Computed values

Within HSE06, PbZnO$_{2}$ (P4mm) (on the lattice of SnZnO2) is found to have a calculated band gap of 1.56 eV.

C$_{18}$H$_{14}$O$_{2}$Se$_{2}$ (P$\bar{1}$) was studied in r²SCAN+rVV10, where its energy of formation equals -0.03 eV/atom.

Within r²SCAN, PtPdRu$_{6}$Si$_{4}$ (Pm) is found to have a density of states within about 0.4 eV of the Fermi level of 0.689 states/eV per atom.

Cu$_{2}$Ag$_{7}$ (P$\bar{3}$1m) was studied in r²SCAN, where its volume equals 16.1 Å³/atom.

Within PET-MAD-S 1.6+D3(BJ) (machine-learned potential), C$_{4}$H$_{3}$BrN$_{2}$ (P2$_{1}$/c) is found to have a lowest optical phonon at the zone centre (negative if imaginary) of 20.07 cm⁻¹.

C$_{5}$H$_{10}$F$_{6}$N$_{2}$O$_{4}$S$_{2}$ (P2$_{1}$/c) was studied in SevenNet-0+D3(BJ) (machine-learned potential), where its energy of formation equals -0.81 eV/atom.

MnReIr$_{8}$ (P4/m) (spins up-up-down) was studied in BLYP, where its largest spin moment on one atom equals 3.086 μB.

CoPt$_{7}$ (Fm$\bar{3}$m) (+2% biaxial strain in the (001) plane) was studied in HISS (remark: doubtful), where its volume equals 15.1 Å³/atom.

Within r²SCAN, Li8Cu (I4/mmm) (+1% biaxial strain in the (100) plane) (remark: doubtful) is found to have a lattice constant c of 4.172 Å and a longest distance from Cu to its first shell of neighbours of 2.838 Å.

Within r²SCAN, BeHg$_{4}$Te$_{5}$ (I$\bar{4}$) (+0.8% biaxial strain in the (001) plane) is found to have an energy relative to the unstrained cell of 0.583 meV/atom and a mean in-plane stress, positive in tension of 0.373 GPa.

Within r²SCAN+D3(BJ), C$_{4}$H$_{7}$BrClNS$_{2}$ (Cc) (at 2 GPa) is found to have a volume of 11.5 Å³/atom.

CrRuP (Pnma) (at 5 GPa) was studied in GGA-PBEsol (remark: doubtful: the gap is so narrow that the bands may be crossed or inverted), where its calculated smallest direct gap equals 0.141 eV.

Within rVV10, C$_{18}$H$_{10}$F$_{3}$NO$_{6}$S$_{4}$ (P$\bar{1}$) (at 2 GPa) is found to have a mean electron mass of 5.82 m_e.

Within HSE06, Ga3AlN2As2 (Pm) (+2% biaxial strain in the (001) plane) is found to have a calculated band gap of 0.00 eV.

Within SevenNet-l3i5 (machine-learned potential), MoWSi4 (P4/nmm) (+2% biaxial strain in the (001) plane) is found to have a volume of 14.1 Å³/atom.

Within evGW@r²SCAN, ordered Cd$_{0.5}$Zn$_{0.5}$Se$_{0.875}$Te$_{0.125}$ (Pmm2) (+3% shear strain between [001] and [100]) is found to have a calculated smallest direct gap of 1.635 eV.